First-principles data

When oxygen vacancy in amorphous Ga2O3 (180-atom sample no. 3) is calculated with HSE06 (relaxed in HSE06) (remark: a learned potential made the glass; not checked against measurements), the macroscopic migration barrier, highest saddle on the easiest long-range path minus deepest-site energy, q = +2 is 1.57 eV. We ran scalar-relativistic r²SCAN on a two-atom system of uncharged He and Xe in free space (lowest electronic state found, classical scattering by the repulsive part of the potential, by centre-of-mass energy) (remark: this method missed its lab check on noble gases' repulsion below 80 eV) and found that its diffusion cross-section Q⁽¹⁾ at E = 100 eV is 2.05 Å², its diffusion cross-section Q⁽¹⁾ at E = 300 eV is 1.00 Å², its diffusion cross-section Q⁽¹⁾ at E = 1000 eV is 0.388 Å² and its diffusion cross-section Q⁽¹⁾ at E = 3000 eV is 0.144 Å². When the reaction [C4H9O3P]H* + Hf(MeCp)2Me(OMe) → [C4H9O3P]Hf(MeCp)2(OMe)* + CH4 (Hf(MeCp)2Me(OMe) = methoxo(methyl)bis(methylcyclopentadienyl)hafnium) at a full inhibitor layer of butylphosphonic acid (bound by BuPO3H2 + OH* → PC4H10O3* + H2O; 3.4 per nm²) on amorphous SiO2 with 4.1 OH/nm² (1.45 nm² cell, gas at 10 Pa) is calculated with transition-state theory on r²SCAN+rVV10 (remark: not checked against measurements; a spectator ligand has slipped on or left its metal; from a constrained structure, not a true saddle; one patch of a glass that a learned potential made; the slab has a lower form; the top may be a constrained point on the way into the layer; with estimated vibrations), the log10 of the reverse rate constant in s⁻¹ at 250 °C is -12.4. We ran HSE06 (partly with r²SCAN force constants) + T-matrix and Boltzmann transport on a Na atom occupying an In lattice site in indium(III) phosphide (charge -2, no free-carrier scattering, 1e20 defects/cm³) (remark: the same calculation in r2SCAN missed its lab check on dopants that give free carriers) and found that its phonon thermal conductivity at 300 K with the defect's mass mismatch but unchanged force constants is 38.5 W/m·K. We ran DFT (r2SCAN) on an O atom (bonded to 1 Ga and 3 Zn; 3.92 Å from the defect) at interstitial H (charge +1; as a hydroxyl; nearest metals Zn at 2.3 Å, Zn at 2.3 Å, In at 2.6 Å, Ga at 2.8 Å and In at 3.0 Å) in non-crystalline In–Ga–Zn oxide with [In]:[Ga]:[Zn] = 2:1:1 (remark: not checked against measurements; a learned potential made the glass; without the cell's charged background, about 0.2 eV higher per unit of positive charge; with the core hole its sign may differ) and found that its O 1s binding energy shift without final-state effects, relative to the O average in the defect-free film is 0.68 eV and its change in the atom's initial-state O 1s binding energy on introducing the defect is 0.14 eV. When the second transition state in the aqueous cleavage of the Si-N bond of Si(NHSiH3)2F-NHSiH3 (a cluster model of silicon nitride) by H2F3⁻ (3 further explicit waters, etchant at 1 mol/L, associative path; at this point: 4 H transfers) is calculated with ωB97M-V/SMD//B3LYP-D4, the Wiberg bond order between the central Si and the leaving N is 0.77, the IAO atomic charge at the Si centre is 1.82 e and the leaving-nitrogen IAO charge is -1.18 e. When V_Pd-V_Al divacancy in Pd-Al compound PdAl (space group P2_13, no. 198) is calculated with RPBE (remark: the same calculation in r2SCAN missed its lab check on diffusion in compounds), the E_f,eff (300 °C, stoichiometric composition) is 2.86 eV. When the reaction HF* + O* → OH* + F* on Ru(0001) is calculated with RPBE//rev-vdW-DF2, the activation barrier with respect to the separately adsorbed reactants is 0.24 eV. When (Ga, F) co-substituted perovskite SrTiO3 (1 Ga on Ti sites and 1 F on O sites per 4 formula units) (lowest arrangement found, stress-free, space group Pm, pseudocubic axes a ≤ b ≤ c) is calculated with PBEsol on r²SCAN+rVV10 geometries (remark: not checked against measurements), the average BEC of Sr along a is 2.49 e, the mean Sr BEC along b is 2.54 e, the site-averaged BEC of Sr along c is 2.63 e, the average BEC of Ti along a is 6.69 e, the mean Ti BEC along b is 6.50 e and the site-averaged BEC of Ti along c is 5.85 e. We ran one-shot HSE06 on r²SCAN+rVV10 orbitals and geometries on a free-standing (100) film of 4 cation layers cut from tetragonal (P42/nmc) Hf0.5Zr0.5O2 (indexed on a 3.6 × 3.6 × 5.2 Å cell, Hf and Zr in alternate planes, bare) (remark: not checked against measurements; the film left that phase as it relaxed, and what it became depends on the search) and found that its slab energy in excess of the bulk crystal divided by the total area of both surfaces is 1.096 J/m2 and its relative energy ΔE referenced to monoclinic P21/c bulk is 759.9 meV per cation. When the complex formed by a B atom occupying a Si lattice site and a P atom occupying a Si lattice site in beta-silicon nitride (space group P6_3/m, no. 176) (charge +1, spin 1/2, about C1 symmetry, nucleus: N with 3 Si at 1.74 to 1.75 Å, 2.77 Å from the atom with the most spin) is calculated with hybrid DFT (HSE06), the ¹⁴N principal hyperfine coupling constant (smallest in magnitude) is 2.05 MHz, the principal component of A(¹⁴N) with the second-largest magnitude is 2.05 MHz, the principal ¹⁴N hyperfine coupling constant of largest magnitude is 19.6 MHz and the core polarisation term of the ¹⁴N isotropic HFCC is -5.67 MHz. When randomly placed Si vacancies in NbSi2 (space group P6222) (5.8 per 100 lattice sites, or 9% of the Si sites) is calculated with DFT-PBEsol, the typical nearest-neighbour Nb–Nb separation is 3.20 Å, the typical distance d(Nb–Si) to the closest Si atom is 2.59 Å and the typical nearest-neighbour Si–Si separation is 2.55 Å. When gaseous AlH2(OMe) (name: dihydrido(methoxo)aluminium) is calculated with PBE0-D3(BJ)//ωB97X-D3(BJ) (remark: not checked against measurements), the IE_v is 10.27 eV, the adiabatic ionization energy is 9.61 eV, the EA_ad is 0.25 eV and the vertical electron detachment energy of the anion is 0.98 eV. We ran transition-state theory on r²SCAN+rVV10 on the reaction Si-O + H2O → Si-OH + H-O of one molecule with one Si-O bond in amorphous MgSiO3 (at one 1.6 Å bond picked for a low transition state, with the attacked Si bonded to 4 O, and the leaving O to 1 Si and 3 Mg at angles of 116°, 118° and 139° to the bond) (remark: not checked against measurements; a learned potential made the glass; other bonds change too; may be several orders of magnitude too high; the search is unsure in glasses with a metal; includes the molecule's move from another atom, where it may react more easily; rough, as the saddle's unstable mode wasn't resolved; the attacked bond doesn't fully break; no tunnelling or back reaction) and found that its log10 of the first-order rate constant in s⁻¹ at 25 °C for a molecule adjacent to the bond is -7.4. When one Pd atom on free-standing graphene with a divacancy whose 4 rim atoms are replaced by O (at the transition state for passing through) is calculated with r²SCAN+rVV10, the sheet distortion energy (E_dist) is 3.54 eV. When Cl loss from C2F3Cl⁺ to give C2F3⁺ in the gas phase (parent molecule: chlorotrifluoroethylene) is calculated with ωB97M-V//ωB97X-D3(BJ) (remark: not checked against measurements; a ground state's spin is unsure), the D(0 K) is 4.59 eV. When a He interstitial defect in copper dialuminide (space group I4/mcm, no. 140) (most stable site, He next to 2 Al, host Al displaced off the lattice sites, He taken from He gas) is calculated with r²SCAN+rVV10 on rescaled r²SCAN geometries (remark: not checked against measurements), the E_sol (no ZPE) is 2.30 eV and the solution energy including r2SCAN zero-point energy is 2.37 eV. When the antipolar Pbca phase of ZrO2 with 25% Ce substitution on the cation sublattice (stress-free, one quasi-random Zr24Ce8O64 cell) is calculated with r²SCAN+rVV10, the smallest of the three pseudocubic lattice parameters is 5.156 Å, the pseudocubic lattice parameter b_pc, with a_pc ≤ b_pc ≤ c_pc is 5.186 Å and the longest pseudocubic axis is 5.326 Å. When Al substituting for Sc at the Σ5 (310)[001] symmetric tilt grain boundary in L12 Al3Sc (one antisite atom per 1.06 nm²) is calculated with RPBE (remark: not checked against measurements), the ΔE_seg for the lowest-energy segregation site, bulk Al3Sc substitutional reference (negative = attractive) is -0.78 eV. When CHCHCHCHCCCHCH dissociation into CHCHCCCHCH and C2H2 on the Si-terminated (011) surface of IrSi (lattice axes b < a < c) is calculated with r²SCAN+rVV10//rev-vdW-DF2 (remark: not checked against measurements), the reaction energy for separately adsorbed reactants and products is -0.28 eV. We ran r²SCAN on r²SCAN+rVV10 geometries on a C atom (in C6H15InN; bonded to 3 H and In) of reacted (3-dimethylaminopropyl)dimethylindium (split into C6H15InN (on O) and CH3 (on In)) on bare amorphous InGaZnO4 (coverage 0.86 per nm²) (remark: one small patch, and a learned potential made the glass; other products may be lower) and found that its net Bader charge of the carbon atom in the ground state is -0.39 e, its net Bader charge of the core-ionized carbon atom, core-hole charge included is -1.20 e and its Bader electrons gained by the adsorbate upon core-hole creation (overestimates the charge transfer) is 0.10. When tetrakis(dimethylamido)hafnium adsorbed on amorphous WO3 surface bearing 4.1 OH groups per square nanometer, a model of the native oxide on W metal (1.46 nm² cell) is calculated with r²SCAN+rVV10 (remark: one patch of a glass that a learned potential made), the nearest-neighbor distance from the molecule's Hf to surface O is 2.21 Å, the nearest-neighbor distance from the molecule's N to surface W is 2.15 Å, the percentage elongation of the most stretched Hf-N bond of the adsorbate is 12 % and the total Bader charge of the adsorbed molecule is 0.33 e. We ran transition-state theory on CCSD(T)//PBE0-D3(BJ) on the gas-phase reaction SiH3(NSi2H6) → SiH2 + disilazane (NSi2H6: disilylamido) (remark: not checked against measurements) and found that its log10 of the high-pressure-limit unimolecular rate constant k∞ in s⁻¹ at 200 °C is -19.6, its log10 of the high-pressure-limit unimolecular rate constant k∞ in s⁻¹ at 300 °C is -13.8 and its log10 of the high-pressure-limit unimolecular rate constant k∞ in s⁻¹ at 400 °C is -9.6. We ran optB88-vdW//rev-vdW-DF2 on cleavage of hydrogen from surface-bound N(CH3)2, with CH3NCH2 and H both staying adsorbed, on RuAl(100) terminated by aluminum (remark: the same calculation in rev-vdW-DF2 missed its lab check) and found that its activation energy from the adsorbed reactant is 1.17 eV. We ran a mean-field microkinetic model on rev-vdW-DF2 (worse than guessing on published processes) on thermal ALD of CoSi films on a (100)-oriented, Co/Si-terminated CoSi substrate by successive exposures to Co(1,4-diisopropyl-1,4-diazabutadiene)2 and Si3H8 (doses: 10 Pa for 2 s then 100 Pa for 10 s, with 5 s purges, iPr-dad: 1,4-diisopropyl-1,4-diazabutadiene) (remark: this model missed its lab check; growth from the precursor alone may be false; the model has no sink for the precursor's carbon, so any that stays limits growth; no growth of CoSi, with solid C favoured; that may be false, as this functional puts deposition too far uphill) and found that its net Co gain per ALD cycle at a substrate temperature of 400 °C is 0.00 atoms/nm² and its net Si gain per ALD cycle at a substrate temperature of 400 °C is 0.00 atoms/nm². When manganese at the Σ17 (410)[001] symmetric tilt boundary in face-centered cubic copper (substituting on the most compressed Cu site, one solute atom per 0.79 nm²) is calculated with DFT (r2SCAN) (remark: this method missed its lab check), the E_seg vs. substitutional solute in bulk Cu (E_seg < 0: segregation favored) is 0.40 eV. We ran rev-vdW-DF2 on the reaction HCOOH* → CHOH* + O* on Rh(211) precovered with 1.7 hfac per nm² (1.78 nm² cell, hfac: hexafluoroacetylacetonate) (remark: the search may have missed a lower arrangement of the layer) and found that its breaking O-C bond distance at the TS is 2.00 Å, its magnitude of the imaginary frequency at the transition state in the rigid-slab approximation is 354 cm^-1, its net QTAIM charge on the adsorbate in the transition state is -0.46 e and its ZPE correction to the forward barrier is -0.07 eV. We ran rev-vdW-DF2//r²SCAN+rVV10 on tetrakis(tert-butoxo)hafnium adsorbed on AlN(0001) fully covered by NH2 and NH3 in a 3:1 ratio, one per top Al site (1.00 nm² cell) (remark: not checked against measurements; crowded by its periodic images; the polar slab has an unscreened field) and found that its adsorption energy for molecular (undissociated) adsorption, negative if favorable is -0.99 eV. When an O atom (bonded to 1 In and 2 Ga; 2.86 Å from the defect) at interstitial H (charge -1; as a hydroxyl; nearest metals Ga at 2.4 Å, Ga at 2.5 Å, In at 2.6 Å, Ga at 2.7 Å and In at 2.9 Å) in non-crystalline In–Ga–Zn oxide with [In]:[Ga]:[Zn] = 1:4:1 is calculated with LAK on r²SCAN geometries (remark: such values missed their lab check; a learned potential made the glass; metals trap two of the electrons, and in HSE06 such forms are almost never as stable as charge +1; includes a lasting rearrangement of the glass), the electric quadrupole coupling constant C_Q of the O-17 nucleus is 4.07 MHz. When Mo single atom on pristine GaS monolayer, free-standing (at the transition state for passing through) is calculated with r²SCAN+rVV10 (remark: the top is a crossing of two electronic states; the highest hop lies on one face, not in the crossing), the distance of the atom from the monolayer mid-plane is 3.83 Å, the Bader charge of Mo is 0.64 e, the minimum Mo–Ga separation is 2.62 Å, the minimum Mo–S separation is 2.64 Å and the sheet distortion energy (E_dist) is 0.16 eV. When a two-atom system of uncharged B and Cs in free space (lowest electronic state found) is calculated with scalar-relativistic r²SCAN, the E(next) − E(lowest) for the electron configurations found at R = 0.35 Å is 0.36 eV, the E(next) − E(lowest) for the electron configurations found at R = 0.5 Å is 0.29 eV, the E(next) − E(lowest) for the electron configurations found at R = 0.6 Å is 0.09 eV, the E(next) − E(lowest) for the electron configurations found at R = 0.7 Å is 0.33 eV, the E(next) − E(lowest) for the electron configurations found at R = 0.8 Å is 0.28 eV and the E(next) − E(lowest) for the electron configurations found at R = 0.9 Å is 0.52 eV. When an isolated slab with 8 metal-atom layers built from bulk P42/nmc HfO2 in the (100) orientation (indexed on a 3.6 × 3.6 × 5.2 Å cell, with 2 H2O taken up on each face per 37 Å² cell) is calculated with one-shot HSE06 on r²SCAN+rVV10 orbitals and geometries (remark: the same calculation in r2SCAN+rVV10 missed its lab check), the specific surface energy (mean of both faces, relative to the crystal and free H2O at 0 K) is 0.13 J/m2.